Task: estimate the r2SCAN+rVV10 result for Sr (0001)/BP (111)B (remark: this method failed a lab check: work of separation).
Answer: work of separation 2.68 J/m2

Task: estimate the r2SCAN meta-GGA result for Ga/Ge (001).
Answer: areal energy density of the interface 0.726 J/m2

Q: What does r2SCAN+rVV10 with HSE06 band edges give for Pm-3m CsBr(110) on F-43m CdSe(110)?
A: The valence band offset of the film with respect to the substrate is -2.03 eV and the conduction band offset of the film with respect to the substrate is 2.14 eV.

Task: estimate the r2SCAN+rVV10 result for ZnSe (111)A/AgScSe$_{2}$ (10$\bar{1}$0), coincidence cell 2.
Answer: work of separation 1.01 J/m2, shortest interfacial contact distance 2.38 Å and dipole-induced potential shift at the interface -0.647 eV

Q: What does r2SCAN+rVV10 give for ZrSiS (001)/Hf (10$\bar{1}$0)?
A: The work of separation is 2.40 J/m2, the shortest interfacial contact distance is 2.47 Å and the work function difference (film minus the substrate) is 0.915 eV.

Q: What does r2SCAN+rVV10 give for BAs (110)/AlAsO$_{4}$ (01$\bar{1}$2)?
A: The shortest interfacial contact distance is 1.45 Å.

Q: What does r2SCAN+rVV10 with HSE06 band edges give for CdCl$_{2}$ (0001)/BiO$_{2}$ (111)?
A: The valence band offset of the film with respect to the substrate is -0.815 eV and the conduction band offset of the film with respect to the substrate is 1.74 eV.

Q: What does r2SCAN+rVV10 give for SrMoO$_{4}$ (101)/Bi$_{2}$O$_{2}$Se (112)?
A: The work of separation is 0.731 J/m2, the shortest interfacial contact distance is 2.47 Å and the dipole-induced potential shift at the interface is -0.822 eV.

Task: estimate the a dielectric-dependent hybrid with spin–orbit coupling result for KTa0.5Sb0.5O3/AgTaO3 on NdScO3(001) (remark: this method failed a lab check: barrier for electrons).
Answer: conduction band offset of the second layer with respect to the first layer -0.595 eV

Task: estimate the a dielectric-dependent hybrid with spin–orbit coupling result for La$_{0.5}$Bi$_{0.5}$ScO$_{3}$/CaSnO$_{3}$, pseudomorphic on GdScO$_{3}$(001).
Answer: valence band offset of the first layer with respect to the second layer 1.64 eV, theoretical E$_{g}$(first layer) 3.79 eV and theoretical E$_{g}$(second layer) 4.95 eV

Q: What does r2SCAN+rVV10 give for Fm-3m TiN(100) on Ia-3 Pr2O3(100)?
A: The shortest interfacial contact distance is 1.78 Å and the dipole-induced potential shift at the interface is -0.232 eV.

Task: estimate the r2SCAN+rVV10 with HSE06 band edges result for CaTe (100)/Te (10$\bar{1}$0).
Answer: valence band offset of the film with respect to the substrate -0.152 eV and conduction band offset of the film with respect to the substrate 1.46 eV

Q: What does r2SCAN meta-GGA give for LaSi on SiGe(001)?
A: The areal energy density of the interface is 0.522 J/m2.

Task: estimate the r2SCAN+rVV10 result for Au (111)/Cs$_{2}$ZrCl$_{6}$ (111) (remark: this method failed a lab check: work of separation).
Answer: work of separation 0.373 J/m2

Q: What does r2SCAN+rVV10 give for Na$_{2}$Se (111)/cubic CdS (111)B, coincidence cell 3?
A: The work of separation is 0.924 J/m2, the shortest interfacial contact distance is 2.65 Å and the dipole-induced potential shift at the interface is -1.37 eV.

Task: estimate the a dielectric-dependent hybrid with spin–orbit coupling result for PbTiO$_{3}$/NaTa$_{0.5}$Sb$_{0.5}$O$_{3}$, pseudomorphic on AgNbO$_{3}$(001) (remark: this method failed a lab check: barrier for electrons).
Answer: conduction band offset of the second layer with respect to the first layer 1.03 eV

Task: estimate the r2SCAN meta-GGA result for a (111)-oriented Al2 O1 Zr6 surface in Fm$\bar{3}$m.
Answer: surface energy per unit area 1.63 J/m2

Q: What does r2SCAN+rVV10 with HSE06 band edges give for KF (100)/ferroelectric orthorhombic HfO$_{2}$ (100)?
A: The valence band offset of the film with respect to the substrate is -1.63 eV and the conduction band offset of the film with respect to the substrate is 0.725 eV.

Q: What does r2SCAN+rVV10 with HSE06 band edges give for SiO$_{2}$ (100) (P4$_{1}$2$_{1}$2)/tetragonal ZrO$_{2}$ (100), coincidence cell 2?
A: The valence band offset of the film with respect to the substrate is -0.0816 eV and the conduction band offset of the film with respect to the substrate is 1.78 eV.

Task: estimate the r2SCAN+rVV10 result for BeO (0001)A/Si$_{2}$N$_{2}$O (110), coincidence cell 2.
Answer: work of separation 2.47 J/m2, shortest interfacial contact distance 1.65 Å and dipole-induced potential shift at the interface -3.41 eV

Q: What does r2SCAN meta-GGA give for Sr3Ir on amorphous HfO2 (remark: a learned potential made the glass; this method failed a lab check: effective work function on HfO₂)?
A: The metal gate effective work function is 3.26 eV.

Task: estimate the r2SCAN+rVV10 result for a (100)-oriented Gd1 N1 surface in Fm$\bar{3}$m.
Answer: surface energy per unit area 1.23 J/m2

Q: What does r2SCAN+rVV10 give for Pt (111)/Nb$_{2}$O$_{5}$ (100)?
A: The shortest interfacial contact distance is 2.09 Å and the dipole-induced potential shift at the interface is 0.300 eV.

Q: What does r2SCAN+rVV10 give for Bi (01$\bar{1}$2)/AlN (10$\bar{1}$0) (remark: this method failed a lab check: work of separation)?
A: The work of separation is 0.847 J/m2.